DFT results

- monoclinic MgTi5O10 (P21): r²SCAN+U K_0 177 GPa
- tetragonal La16MgCu15Sb32 (I-42m): r²SCAN+rVV10 K_0 72 GPa
- hexagonal MgNi3Rh3P4 (P-6m2): r2SCAN meta-GGA K_0 203 GPa
- cubic CuMn2Te4 (Fd-3m): r2SCAN meta-GGA K_0 54 GPa
- monoclinic BaSn3O4 (P21/c): r²SCAN+rVV10 K_0 31 GPa
- orthorhombic HoZr3Ir2 (Pmc21): r2SCAN meta-GGA K_0 125 GPa
- SrPt3O6 (Cmmm): r2SCAN meta-GGA K_0 201 GPa
- Zr3C2Bi (P63/mmc): r2SCAN meta-GGA K_0 147 GPa